Computed values

Q: What does WC give for NbMo2CN2 (P-6m2)?
A: The mean density of states in a window of roughly ±0.2 eV centred on E_F is 0.291 states/eV per atom.

Q: What does GGA-PBE give for Nb2CN (P4/mmm) (+4.5% uniaxial strain along [100], other dimensions held)?
A: The mean density of states in a window of roughly ±0.2 eV centred on E_F is 0.482 states/eV per atom, the avg. Fermi velocity v_F is 7.342 10⁵ m/s, the total energy per atom referenced to zero strain is 33.23 meV/atom and the uniaxial tensile stress (negative in compression) is 20.24 GPa.